Simulation summary

We ran r²SCAN on the (1 1 0) surface of zinc-blende gallium antimonide (d_slab = 4.3 Å) (remark: doubtful: it includes the strain energy of another functional's geometry) and found that its surface energy per unit area is 0.46 J/m².
We ran MACE-MPA-0+D3(BJ) (machine-learned potential) on the (001) surface of GeSiO4 (P21/c) (4.7 Å film) and found that its surface energy per unit area is 1.31 J/m².